When MnIrBr6 (R-3, No. 148) is calculated with HSE06, the net magnetic moment is 0.1 μB/atom.
When GaAl$_{2}$P$_{3}$ (Imm2, orthorhombic) (-2% [100] uniaxial strain) is calculated with r²SCAN, the lattice constant a is 3.789 Å, the lattice constant b is 11.60 Å, the lattice constant c is 5.512 Å, the density is 2.969 g/cm³, the mean distance to the nearest neighbour is 2.352 Å and the shortest distance from Al to its first shell of neighbours is 2.352 Å.
We ran GGA-PBEsol on LuCuO2 (R-3m) (+2% biaxial strain in the (10-10) plane) (remark: without LO-TO splitting) and found that its highest zone-center phonon frequency is 651 cm-1.
When Cs2GeCl4Br2 (I4/mmm) is calculated with r²SCAN (remark: doubtful), the hole mass (harmonic mean over directions) is 1.579 m_e.
We ran LDA on Ti$_{2}$Se$_{3}$ (R-3c, rhombohedral) and found that its volume is 19 Å³/atom.
We ran HSE06 on CrW$_{2}$ (C2/m, monoclinic) (in the VW$_{2}$ lattice) and found that its lowest optical phonon at the zone centre (negative if imaginary) is 121.3 cm⁻¹.
We ran revM06 on Ga$_{3}$AlPAs$_{3}$ (Pmm2, orthorhombic) (biaxial ε$_{∥}$ = +1%, (001) plane) and found that its theoretical smallest direct gap is 3.175 eV.
We ran GGA-PBEsol on In$_{3}$Ga$_{3}$AlAs$_{7}$ (R3m, rhombohedral) and found that its volume is 25 Å³/atom.
When Bi$_{2}$ScAlO$_{6}$ (R-3, rhombohedral) is calculated with r²SCAN (remark: without LO-TO splitting), the highest zone-center phonon frequency is 699 cm-1.
We ran SevenNet-0 (machine-learned potential) on CsBaF$_{3}$ (R3c, rhombohedral) and found that its formation energy is -3.3 eV/atom.
We ran r2SCAN+rVV10 on AlNiCu (Imma, orthorhombic) and found that its volume is 12 Å³/atom.
When ZrGeO$_{4}$ (C2/m, monoclinic) is calculated with SevenNet-0 (machine-learned potential), the shear modulus (Hill average) is 38.25 GPa, the Young's modulus (Hill average) is 104.3 GPa, the Poisson's ratio (Hill average) is 0.364, the longitudinal speed of sound in a polycrystal is 6.188 km/s, the transverse speed of sound in a polycrystal is 2.865 km/s and the elastic Debye temperature is 403.2 K.